crystal, symmetry, case, theory, remark, IP [eV]
zinc-blende AlP, F-43m, "(110) slab, film thickness 5.8 Å", PBEsol, -, 5.59
In2AlGaSe4, -, sheet, rSCAN, doubtful, 6.23
monoclinic InGaO3, C2/m, "(001) slab, film thickness 17.7 Å", PBEsol, -, 6.52
Bi3SbS3Te3, Pm, "sheet, 2 layers", PBE+D3, doubtful, 5.42